Compound & Symmetry & Functional & ΔHf [eV/atom] \\
\hline
MgAl₂RuO₆ & R3̄, no. 148 & r2SCAN & -2.5 \\
La4Mo6O19 & I23 & r2SCAN & -2.7 \\